formula  case  method  remark  nuclear quadrupole coupling constant C_Q of ¹⁷O [MHz]
InGaZnO4 quenched into the amorphous state at 270 K ps⁻¹  O atom (bonded to 1 Ga and 3 Zn; 3.94 Å from the defect) at interstitial H (charge +1; as a hydroxyl; nearest metals Ga at 2.3 Å, Zn at 2.5 Å, Zn at 2.6 Å, Ga at 2.6 Å and Zn at 2.8 Å)  HSE06 on r2SCAN geometries  such values missed their lab check; a learned potential made the glass; includes a lasting rearrangement of the glass  -3.06